Crystal, Space group, System, Functional, Remark, Result
tetragonal ordered Mg0.2Cd0.8S, I-4, "temperature: 300, mass of: Mg, mass: 112.4", "Boltzmann equation in the hybrid HSE06, with Mg's mass set to 112.4", -, "average lattice thermal conductivity at 300 K from the Boltzmann transport equation (HSE06, mass of one element changed) 15.66 W/(m K); κL along the highest-κL direction with one element's mass modified (BTE, HSE06, 300 K) 16.32 W/(m K); lowest directional κL at 300 K from the HSE06 phonon Boltzmann transport equation with one element's mass modified 14.35 W/(m K); κL,max/κL,min at 300 K (HSE06 phonon BTE, mass of one element altered) 1.14; isotopically pure κ_lat at 300 K (orientational average, phonon BTE, HSE06, mass substitution on one element) 16.40 W/(m K); average fractional linewidth Γ/ω at T = 300 K from the HSE06 phonon BTE with a fictitious mass for one atomic species 0.65 %"
tetragonal BeHgS2, I-42d, "temperature: 300, mass of: Hg, mass: 32.0", "Boltzmann equation in the hybrid HSE06, with Hg's mass set to 32", -, "average lattice thermal conductivity at 300 K from the Boltzmann transport equation (HSE06, mass of one element changed) 6.36 W/(m K); κL along the highest-κL direction with one element's mass modified (BTE, HSE06, 300 K) 6.69 W/(m K); lowest directional κL at 300 K from the HSE06 phonon Boltzmann transport equation with one element's mass modified 5.71 W/(m K); κL,max/κL,min at 300 K (HSE06 phonon BTE, mass of one element altered) 1.17; isotopically pure κ_lat at 300 K (orientational average, phonon BTE, HSE06, mass substitution on one element) 6.39 W/(m K); average fractional linewidth Γ/ω at T = 300 K from the HSE06 phonon BTE with a fictitious mass for one atomic species 2.10 %"
orthorhombic MgN2Si, Pna21, "temperature: 300, mass of: Si, mass: 72.6", "Boltzmann equation in the hybrid HSE06, with Si's mass set to 72.6", -, "average lattice thermal conductivity at 300 K from the Boltzmann transport equation (HSE06, mass of one element changed) 62.66 W/(m K); κL along the highest-κL direction with one element's mass modified (BTE, HSE06, 300 K) 65.78 W/(m K); lowest directional κL at 300 K from the HSE06 phonon Boltzmann transport equation with one element's mass modified 57.40 W/(m K); κL,max/κL,min at 300 K (HSE06 phonon BTE, mass of one element altered) 1.15; isotopically pure κ_lat at 300 K (orientational average, phonon BTE, HSE06, mass substitution on one element) 65.48 W/(m K); average fractional linewidth Γ/ω at T = 300 K from the HSE06 phonon BTE with a fictitious mass for one atomic species 0.49 %"
orthorhombic CsF6FeNi, Imma, "temperature: 300, mass of: Cs, mass: 12.0", "Boltzmann equation in the hybrid HSE06, with Cs's mass set to 12", without scattering by spins, "average lattice thermal conductivity at 300 K from the Boltzmann transport equation (HSE06, mass of one element changed) 1.97 W/(m K); κL along the highest-κL direction with one element's mass modified (BTE, HSE06, 300 K) 2.09 W/(m K); lowest directional κL at 300 K from the HSE06 phonon Boltzmann transport equation with one element's mass modified 1.90 W/(m K); κL,max/κL,min at 300 K (HSE06 phonon BTE, mass of one element altered) 1.10; isotopically pure κ_lat at 300 K (orientational average, phonon BTE, HSE06, mass substitution on one element) 1.97 W/(m K); a-axis phonon thermal conductivity κph at T = 300 K from HSE06 Boltzmann transport with one element's mass artificially changed 1.91 W/(m K)"
sulvanite-type Cu3S4Ta, -, "temperature: 300, mass of: Cu, mass: 16.0", "Boltzmann equation in the hybrid HSE06, with Cu's mass set to 16", -, "average lattice thermal conductivity at 300 K from the Boltzmann transport equation (HSE06, mass of one element changed) 7.88 W/(m K); κL along the highest-κL direction with one element's mass modified (BTE, HSE06, 300 K) 7.88 W/(m K); lowest directional κL at 300 K from the HSE06 phonon Boltzmann transport equation with one element's mass modified 7.88 W/(m K); κL,max/κL,min at 300 K (HSE06 phonon BTE, mass of one element altered) 1.00; isotopically pure κ_lat at 300 K (orientational average, phonon BTE, HSE06, mass substitution on one element) 7.91 W/(m K); average fractional linewidth Γ/ω at T = 300 K from the HSE06 phonon BTE with a fictitious mass for one atomic species 2.64 %"
orthorhombic N2O3Ti3, Cmcm, "temperature: 300, grain: 20, mass of: Ti, mass: 91.2", "Boltzmann equation in the hybrid HSE06, with Ti's mass set to 91.2", -, "average lattice thermal conductivity at 300 K from the Boltzmann transport equation (HSE06, mass of one element changed) 9.36 W/(m K); κL along the highest-κL direction with one element's mass modified (BTE, HSE06, 300 K) 10.49 W/(m K); lowest directional κL at 300 K from the HSE06 phonon Boltzmann transport equation with one element's mass modified 7.67 W/(m K); κL,max/κL,min at 300 K (HSE06 phonon BTE, mass of one element altered) 1.37; isotopically pure κ_lat at 300 K (orientational average, phonon BTE, HSE06, mass substitution on one element) 9.41 W/(m K); average fractional linewidth Γ/ω at T = 300 K from the HSE06 phonon BTE with a fictitious mass for one atomic species 2.66 %"
tetragonal CdGe2MgP4, I-4, "temperature: 300, mass of: Mg, mass: 65.4", "Boltzmann equation in the hybrid HSE06, with Mg's mass set to 65.4", -, "average lattice thermal conductivity at 300 K from the Boltzmann transport equation (HSE06, mass of one element changed) 17.51 W/(m K); κL along the highest-κL direction with one element's mass modified (BTE, HSE06, 300 K) 17.57 W/(m K); lowest directional κL at 300 K from the HSE06 phonon Boltzmann transport equation with one element's mass modified 17.41 W/(m K); κL,max/κL,min at 300 K (HSE06 phonon BTE, mass of one element altered) 1.01; isotopically pure κ_lat at 300 K (orientational average, phonon BTE, HSE06, mass substitution on one element) 18.43 W/(m K); average fractional linewidth Γ/ω at T = 300 K from the HSE06 phonon BTE with a fictitious mass for one atomic species 0.70 %"
rhombohedral CuGdO2, R-3m, "temperature: 300, mass of: Gd, mass: 56.0", "Boltzmann equation in the hybrid HSE06, with Gd's mass set to 56", without scattering by spins, "average lattice thermal conductivity at 300 K from the Boltzmann transport equation (HSE06, mass of one element changed) 23.43 W/(m K); κL along the highest-κL direction with one element's mass modified (BTE, HSE06, 300 K) 30.50 W/(m K); lowest directional κL at 300 K from the HSE06 phonon Boltzmann transport equation with one element's mass modified 19.89 W/(m K); κL,max/κL,min at 300 K (HSE06 phonon BTE, mass of one element altered) 1.53; isotopically pure κ_lat at 300 K (orientational average, phonon BTE, HSE06, mass substitution on one element) 24.16 W/(m K); a-axis phonon thermal conductivity κph at T = 300 K from HSE06 Boltzmann transport with one element's mass artificially changed 19.89 W/(m K)"
rhombohedral ordered CdSe0.25S0.75, R3m, "temperature: 300, mass of: Cd, mass: 65.4", "Boltzmann equation in the hybrid HSE06, with Cd's mass set to 65.4", -, "average lattice thermal conductivity at 300 K from the Boltzmann transport equation (HSE06, mass of one element changed) 9.48 W/(m K); κL along the highest-κL direction with one element's mass modified (BTE, HSE06, 300 K) 9.99 W/(m K); lowest directional κL at 300 K from the HSE06 phonon Boltzmann transport equation with one element's mass modified 8.46 W/(m K); κL,max/κL,min at 300 K (HSE06 phonon BTE, mass of one element altered) 1.18; isotopically pure κ_lat at 300 K (orientational average, phonon BTE, HSE06, mass substitution on one element) 9.69 W/(m K); average fractional linewidth Γ/ω at T = 300 K from the HSE06 phonon BTE with a fictitious mass for one atomic species 1.90 %"
zinc blende Ge0.5Si0.5, -, "temperature: 300, mass of: Si, mass: 72.6", "Boltzmann equation in the hybrid HSE06, with Si's mass set to 72.6", -, "average lattice thermal conductivity at 300 K from the Boltzmann transport equation (HSE06, mass of one element changed) 82.70 W/(m K); κL along the highest-κL direction with one element's mass modified (BTE, HSE06, 300 K) 82.70 W/(m K); lowest directional κL at 300 K from the HSE06 phonon Boltzmann transport equation with one element's mass modified 82.70 W/(m K); κL,max/κL,min at 300 K (HSE06 phonon BTE, mass of one element altered) 1.00; isotopically pure κ_lat at 300 K (orientational average, phonon BTE, HSE06, mass substitution on one element) 91.68 W/(m K); average fractional linewidth Γ/ω at T = 300 K from the HSE06 phonon BTE with a fictitious mass for one atomic species 0.30 %"
YInO3, R-3, "temperature: 300, mass of: Y, mass: 45.0", "Boltzmann equation in the hybrid HSE06, with Y's mass set to 45", -, "average lattice thermal conductivity at 300 K from the Boltzmann transport equation (HSE06, mass of one element changed) 9.93 W/(m K); κL along the highest-κL direction with one element's mass modified (BTE, HSE06, 300 K) 10.20 W/(m K); lowest directional κL at 300 K from the HSE06 phonon Boltzmann transport equation with one element's mass modified 9.37 W/(m K); κL,max/κL,min at 300 K (HSE06 phonon BTE, mass of one element altered) 1.09; isotopically pure κ_lat at 300 K (orientational average, phonon BTE, HSE06, mass substitution on one element) 9.93 W/(m K); average fractional linewidth Γ/ω at T = 300 K from the HSE06 phonon BTE with a fictitious mass for one atomic species 2.00 %"
tetragonal AgAlS4Zn2, I-42m, "temperature: 300, mass of: Zn, mass: 200.6", "Boltzmann equation in the hybrid HSE06, with Zn's mass set to 200.6", -, "average lattice thermal conductivity at 300 K from the Boltzmann transport equation (HSE06, mass of one element changed) 5.13 W/(m K); κL along the highest-κL direction with one element's mass modified (BTE, HSE06, 300 K) 5.54 W/(m K); lowest directional κL at 300 K from the HSE06 phonon Boltzmann transport equation with one element's mass modified 4.31 W/(m K); κL,max/κL,min at 300 K (HSE06 phonon BTE, mass of one element altered) 1.29; isotopically pure κ_lat at 300 K (orientational average, phonon BTE, HSE06, mass substitution on one element) 5.28 W/(m K); average fractional linewidth Γ/ω at T = 300 K from the HSE06 phonon BTE with a fictitious mass for one atomic species 1.94 %"